First-principles data

According to PBEsol, ordered NiGe₀.₂₅Si₀.₇₅ (R3, #146) has a V/N of 11.5 Å³/atom.